DFT results

| Formula | Theory | Remark | Result |
|---|---|---|---|
| interface of MgS1−xSex (x = 0.0625) with HgxZn1−xS (x = 0.625), pseudomorphic on GaAs(001) | HSE06 + SOC | - | conduction band discontinuity ΔEc (positive if higher in Hg0.625Zn0.375S) -1.957 eV; valence band discontinuity ΔEv (positive if higher in MgS0.9375Se0.0625) -1.176 eV; theoretical Eg(MgS0.9375Se0.0625) 4.348 eV; theoretical Eg(Hg0.625Zn0.375S) 1.215 eV |
| GaN(000-1) with a Zr overlayer | r²SCAN with HSE06 band edges | this method failed its lab check | φBn 0.16 eV; φBp 2.99 eV |
| tetragonal TaAs(103) on hexagonal TaB2(10-11) | r²SCAN+rVV10 | - | W_sep 1.75 J m-2; shortest nearest-neighbor distance across the interface 2.05 Å; contact potential difference Φ(TaAs) − Φ(TaB2) 0.38 eV |
| CuGa2 on β-Ga2O3(100) | r²SCAN with HSE06 band edges | this method failed its lab check | φBn 0.34 eV; φBp 3.84 eV |
| P-62m NaO(10-10) on Pm-3m RbCaF3(110) | r²SCAN+rVV10 | - | W_sep 1.47 J m-2; shortest nearest-neighbor distance across the interface 2.07 Å; interfacial dipole energy -1.71 eV |
| interface of AlxGa1−xAs (x = 0.9375) with In0.3125Al0.625Ga0.0625As, pseudomorphic on Al0.9375Ga0.0625As(001) | HSE06 + SOC | - | conduction band discontinuity ΔEc (positive if higher in In0.3125Al0.625Ga0.0625As) 0.102 eV; valence band discontinuity ΔEv (positive if higher in Al0.9375Ga0.0625As) -0.301 eV; theoretical Eg(Al0.9375Ga0.0625As) 1.990 eV; theoretical Eg(In0.3125Al0.625Ga0.0625As) 1.791 eV |
| AlN(10-10) with a TaPd2 overlayer | r²SCAN with HSE06 band edges | this method failed its lab check | φBn 2.90 eV; φBp 2.71 eV |
| interface of GaAs0.0625P0.375Sb0.5625 with ZnxCd1−xS (x = 0.125), pseudomorphic on InP(110) | HSE06 + SOC | - | valence band discontinuity ΔEv (positive if higher in GaAs0.0625P0.375Sb0.5625) 1.752 eV; theoretical Eg(GaAs0.0625P0.375Sb0.5625) 0.892 eV; theoretical Eg(Zn0.125Cd0.875S) 2.081 eV |